KCr3O6 (space group C2/m)
functional: r2SCAN+U
net magnetic moment μ: 0.70 μB per atom

monoclinic ThBaI6 (space group C2)
functional: r2SCAN
net magnetic moment μ: 0.00 μB per atom

monoclinic Ti2Ni7O11 (space group C2/m)
functional: r2SCAN+U
net magnetic moment μ: 0.00 μB per atom

natrite (disodium carbonate)
functional: r2SCAN
net magnetic moment μ: 0.00 μB per atom